First-principles data

r2SCAN molecular dynamics gives the recoil ejection of F from the surface of F/Mo(110) at a coverage of 21.5 atoms/nm² (one trajectory with 5.745 eV imparted along the outward normal to the topmost atom, F, held to the surface by 1 F-Mo bond, 0.84 nm² surface cell at 0 K) a rise of the F (at 7.48 fs) of 0.53 Å, a rise of the F (at 17.17 fs) of 1.06 Å, a rise of the F (at 30.45 fs) of 1.58 Å and a rise of the F (at 44.56 fs) of 2.02 Å.